Crystal; Space group; Case; Theory; Remark; Result
In3Ga2P4As; Cm; neutral In-on-Ga antisite (site 1 of 2), 30-atom cell; HSE; -; "calculated largest gap near EF 1.482 eV; calculated HOMO-LUMO gap 1.482 eV"
monoclinic Cs3RbSn4Bi4; Cm, No. 8; -; GGA-PBEsol; -; mean atomic volume 41.7 A^3/atom
orthorhombic FrAuSe(100) slab; Cmcm, No. 63; 14.6 Å film; TASK; -; E_vac − E_VBM 3.85 eV
orthorhombic Cu5AgZnO8; Immm, No. 71; -; MACE-MPA-0 (machine-learned potential); -; elastic Debye temperature θD 317.8 K
monoclinic Fe3Si4(010) slab; C2/m, No. 12; 9.0 Å film; HSE; -; net spin moment 1.01 μB/atom
Au5Zn2Ga2; -; thin (001)-oriented layer, about 10 Å thick (on the ordered crystal's own axes), with Cu for the outermost Au; BEEF-vdW; -; near-Fermi-level density of states (DOS, window half-width ≈ 0.2 eV) 0.295 states/eV per atom
Sr4BiP2; I-42d; La substituting for Sr, 1 in 16; HSE; -; near-Fermi-level density of states (DOS, window half-width ≈ 0.4 eV) 0.561 states/eV per atom
monoclinic Ca3Pd7Ag2; C2/m, No. 12; Ag_i^{0}, 36-atom cell, from the pure elements; rev-vdW-DF2; doubtful: it includes the strain energy of another functional's geometry; formation energy 1.02 eV
orthorhombic K2H2AlOF5; Cmcm, No. 63; Ge_Al, 1 in 4; DFT-LDA; doubtful: it includes the strain energy of another functional's geometry; ΔE_sub 6.74 eV
trigonal Pt4PdCu7; P-3m1, No. 164; Cd_Cu (site 1 of 4), 3.57% Cd; HSE12s; -; near-Fermi-level density of states (DOS, window half-width ≈ 0.4 eV) 0.278 states/eV per atom
tetragonal Zr4PtCu; P4/mmm, No. 123; -; GGA-PBEsol; -; ΔEf -0.42 eV per atom
MoZn3; Pm-3m; (111) surface, 4.4 Å film; MS1; doubtful: it includes the strain energy of another functional's geometry; surface energy 1.81 J/m²